{"formula": "PtBiSb", "sg": "R3", "case": "In substituting for Sb (site 2 of 2), 1 in 8", "xc": "PBEsol", "substitutional energy [eV]": 0.6}